DFT results

crystal & symmetry & functional & free-carrier plasma frequency [eV] & rms electron group velocity at E$_F$ [×10⁵ m/s] & resistivity–mean free path product (ρλ) [×10⁻¹⁶ Ω m²] & min. plasma freq. [eV] & plasma frequency along the direction where it is highest [eV] & figure of merit ρλ along the optimal transport axis [×10⁻¹⁶ Ω m²] \\
\hline
Ba$_2$GeSi & Amm2 & DFT (r2SCAN) & 1.67 & 3.74 & 76.4 & 0.97 & 2.34 & 44.0 \\
LaRhPdSbAs & P4/nmm & DFT (r2SCAN) & 4.29 & 6.14 & 17.1 & 3.68 & 4.56 & 15.2 \\